compound  space group  case  theory  remark  magnetization M [μB per atom]
Fe3B  I-42m  -1.5% biaxial strain in the (001) plane  r2SCAN meta-GGA  -  1.65
Co2AlSi  Fm-3m  spins alternating (001) planes  WC  -  0.00
Cr2Ni2AgAu3  Fmmm  fixed Cr2Pd2AgAu3 cell  HSE06 hybrid DFT  -  1.42
MnO2  I4/m  -  GGA-PBEsol  not the ground state  1.00